DFT results

1. interstitial O near the interface of SiO2 on Si(110), 1.2 Å into the Si from interface 2, bonded to 2 Si at charge 0, bonded to 2 Si at charge -2: DFT-r2SCAN (remark: one site in one model; shallow levels aren't counted) stable charge state throughout the Si band gap 0.00 e